{"formula": "interstitial F hopping along the Σ3 (112)[11̄0] symmetric tilt grain boundary in NiAl with the CsCl structure", "xc": "RPBE", "remark": "not checked against measurements", "segregation energy from the same defect in bulk NiAl (negative if bound) [eV]": -0.81}
{"formula": "diffusion of the interstitial N along the coincidence interface of NiAl(110) with N-terminated wurtzite AlN(000-1)", "case": "coincidence-site match of 8:11 surface cells, θ = 12.4°, AlN strain 3.7%, -2.7%", "xc": "RPBE", "remark": "the same calculation in r2SCAN missed its lab check; an idealized interface", "segregation energy from the same defect in bulk NiAl (negative if bound) [eV]": -2.03}
{"formula": "diffusion of the interstitial N along the coincidence interface of NiAl(110) with Si-terminated 3C-SiC(111)", "case": "coincidence-site match of 10:14 surface cells, θ = 10.9°, SiC strain 1.4%, -0.6%", "xc": "r2SCAN", "remark": "this method missed its lab check; an idealized interface", "segregation energy from the same defect in bulk NiAl (negative if bound) [eV]": -2.94}